Calculated properties

r²SCAN+rVV10 gives Ba3AlS4Cl (space group Pnma) a Ba RMS displacement per axis at 0 K of 0.041 Å, an Al RMS displacement per axis at 0 K of 0.049 Å, a S RMS displacement per axis at 0 K of 0.058 Å and a Cl RMS displacement per axis at 0 K of 0.064 Å.
r²SCAN+U gives Co2O3 (space group Pbca) a Co RMS displacement per axis at 0 K of 0.031 Å and an O RMS displacement per axis at 0 K of 0.045 Å.
r²SCAN+U gives SrNi2V2O8 (space group R-3) a Sr RMS displacement per axis at 0 K of 0.052 Å, a Ni RMS displacement per axis at 0 K of 0.040 Å, a V RMS displacement per axis at 0 K of 0.038 Å and an O RMS displacement per axis at 0 K of 0.060 Å.
r²SCAN gives tetragonal In2Pd8Se (space group P4/mmm, no. 123) a Pd RMS displacement per axis at 0 K of 0.038 Å, an In RMS displacement per axis at 0 K of 0.037 Å and a Se RMS displacement per axis at 0 K of 0.039 Å.
r²SCAN+rVV10 gives rhombohedral Te4O9 (space group R-3, no. 148) a Te RMS displacement per axis at 0 K of 0.033 Å and an O RMS displacement per axis at 0 K of 0.059 Å.
r²SCAN predicts that monoclinic La4N2Se2S (space group C2/m, no. 12) has a La RMS displacement per axis at 0 K of 0.036 Å, a N RMS displacement per axis at 0 K of 0.059 Å, a Se RMS displacement per axis at 0 K of 0.047 Å and a S RMS displacement per axis at 0 K of 0.052 Å.
r²SCAN predicts that rock-salt NaCl (space group Fm-3m) has a Na RMS displacement per axis at 0 K of 0.072 Å and a Cl RMS displacement per axis at 0 K of 0.062 Å.
r²SCAN+rVV10 gives β-NaFeO2-type lithium indium diselenide a Li RMS displacement per axis at 0 K of 0.093 Å, an In RMS displacement per axis at 0 K of 0.043 Å and a Se RMS displacement per axis at 0 K of 0.048 Å.
r²SCAN predicts that monoclinic BaS4O13 (space group C2/c, no. 15) has a Ba RMS displacement per axis at 0 K of 0.041 Å, a S RMS displacement per axis at 0 K of 0.050 Å and an O RMS displacement per axis at 0 K of 0.071 Å.
r²SCAN gives MAX-phase GaTa2C a Ta RMS displacement per axis at 0 K of 0.026 Å, a Ga RMS displacement per axis at 0 K of 0.043 Å and a C RMS displacement per axis at 0 K of 0.049 Å.
r²SCAN+rVV10 gives monoclinic Sr2P2Se6 (space group P21/c, no. 14) a Sr RMS displacement per axis at 0 K of 0.048 Å, a P RMS displacement per axis at 0 K of 0.047 Å and a Se RMS displacement per axis at 0 K of 0.047 Å.
r²SCAN+rVV10 predicts that cubic AlGa7Sb8 (space group F-43m, no. 216) has a Ga RMS displacement per axis at 0 K of 0.045 Å, an Al RMS displacement per axis at 0 K of 0.054 Å and a Sb RMS displacement per axis at 0 K of 0.039 Å.
r²SCAN+rVV10 predicts that Sr2ZnAs2 (space group Cmc21) has a Sr RMS displacement per axis at 0 K of 0.044 Å, a Zn RMS displacement per axis at 0 K of 0.050 Å and an As RMS displacement per axis at 0 K of 0.043 Å.
r²SCAN predicts that monoclinic calcium carbide-III has a Ca RMS displacement per axis at 0 K of 0.052 Å and a C RMS displacement per axis at 0 K of 0.073 Å.
r²SCAN predicts that tetragonal Sn6Ru4Y (space group I-42m, no. 121) has an Y RMS displacement per axis at 0 K of 0.048 Å, a Ru RMS displacement per axis at 0 K of 0.034 Å and a Sn RMS displacement per axis at 0 K of 0.036 Å.
r²SCAN+rVV10 gives tetragonal Ga4Sb3As (space group I-42m, no. 121) a Ga RMS displacement per axis at 0 K of 0.045 Å, a Sb RMS displacement per axis at 0 K of 0.038 Å and an As RMS displacement per axis at 0 K of 0.041 Å.
r²SCAN+U predicts that monoclinic CoLiF4 (space group P21/c, no. 14) has a Li RMS displacement per axis at 0 K of 0.093 Å, a Co RMS displacement per axis at 0 K of 0.040 Å and a F RMS displacement per axis at 0 K of 0.063 Å.
r²SCAN+U predicts that tetragonal NiZnMg14O16 (space group P4/mmm, no. 123) has a Mg RMS displacement per axis at 0 K of 0.047 Å, a Zn RMS displacement per axis at 0 K of 0.039 Å, a Ni RMS displacement per axis at 0 K of 0.037 Å and an O RMS displacement per axis at 0 K of 0.051 Å.
r²SCAN+rVV10 predicts that rhombohedral yttrium oxychloride has an Y RMS displacement per axis at 0 K of 0.036 Å, an O RMS displacement per axis at 0 K of 0.054 Å and a Cl RMS displacement per axis at 0 K of 0.054 Å.
r²SCAN predicts that tetragonal SnNi2Zr2 (space group P42/mnm, no. 136) has a Zr RMS displacement per axis at 0 K of 0.037 Å, a Ni RMS displacement per axis at 0 K of 0.043 Å and a Sn RMS displacement per axis at 0 K of 0.035 Å.
r²SCAN gives cubic Zn4P6N12Te (space group I-43m, no. 217) a Zn RMS displacement per axis at 0 K of 0.041 Å, a P RMS displacement per axis at 0 K of 0.036 Å, a N RMS displacement per axis at 0 K of 0.050 Å and a Te RMS displacement per axis at 0 K of 0.036 Å.
r²SCAN+rVV10 gives Cs2Ag2TiS4 (space group P42/mcm) a Cs RMS displacement per axis at 0 K of 0.048 Å, an Ag RMS displacement per axis at 0 K of 0.051 Å, a Ti RMS displacement per axis at 0 K of 0.044 Å and a S RMS displacement per axis at 0 K of 0.056 Å.
r²SCAN+rVV10 gives rhombohedral Bi8Te3 (space group R-3m, no. 166) a Bi RMS displacement per axis at 0 K of 0.038 Å and a Te RMS displacement per axis at 0 K of 0.041 Å.
r²SCAN+U predicts that orthorhombic FeYSr2O5 (space group Cmc21, no. 36) has a Sr RMS displacement per axis at 0 K of 0.040 Å, an Y RMS displacement per axis at 0 K of 0.035 Å, a Fe RMS displacement per axis at 0 K of 0.040 Å and an O RMS displacement per axis at 0 K of 0.059 Å.
r²SCAN predicts that orthorhombic Ni3B (trinickel boride) (space group Pnma, no. 62) has a Ni RMS displacement per axis at 0 K of 0.039 Å and a B RMS displacement per axis at 0 K of 0.060 Å.
r²SCAN predicts that CaCu4P2 (space group P42/mnm) has a Ca RMS displacement per axis at 0 K of 0.047 Å, a Cu RMS displacement per axis at 0 K of 0.046 Å and a P RMS displacement per axis at 0 K of 0.047 Å.
r²SCAN+U predicts that tetragonal Al8CoZn3O16 (space group P-4m2, no. 115) has a Zn RMS displacement per axis at 0 K of 0.038 Å, a Co RMS displacement per axis at 0 K of 0.038 Å, an Al RMS displacement per axis at 0 K of 0.042 Å and an O RMS displacement per axis at 0 K of 0.048 Å.
r²SCAN+rVV10 gives monoclinic TiGeTe6 (space group C2/m, no. 12) a Ti RMS displacement per axis at 0 K of 0.044 Å, a Ge RMS displacement per axis at 0 K of 0.045 Å and a Te RMS displacement per axis at 0 K of 0.042 Å.
r²SCAN predicts that monoclinic Mg2Ge3O8 (space group C2/m, no. 12) has a Mg RMS displacement per axis at 0 K of 0.050 Å, a Ge RMS displacement per axis at 0 K of 0.033 Å and an O RMS displacement per axis at 0 K of 0.050 Å.
r²SCAN+U predicts that tetragonal Cs2MnF4 (cesium tetrafluoromanganate(II)) (space group I4/mmm, no. 139) has a Cs RMS displacement per axis at 0 K of 0.045 Å, a Mn RMS displacement per axis at 0 K of 0.045 Å and a F RMS displacement per axis at 0 K of 0.071 Å.
r²SCAN gives AlB2-type hafnium diboride (space group P6/mmm, no. 191) a Hf RMS displacement per axis at 0 K of 0.024 Å and a B RMS displacement per axis at 0 K of 0.051 Å.
r²SCAN predicts that tetragonal Sr3Ge2O7 (space group I4/mmm, no. 139) has a Sr RMS displacement per axis at 0 K of 0.037 Å, a Ge RMS displacement per axis at 0 K of 0.032 Å and an O RMS displacement per axis at 0 K of 0.056 Å.